Simulation summary

Task: estimate the SevenNet-0 (machine-learned potential) result for the point defect Ga<sub>In</sub> in In1 Ir8 La3 in R3m, no. 160 (1 in 4).
Answer: substitution energy 0.24 eV